Simulation summary

* Zr2O2TeS (Cm, no. 8): r2SCAN+D3(BJ) excess enthalpy over a mechanical mixture of P63mc ZrOTe and P63mc ZrOS 44.22 meV per atom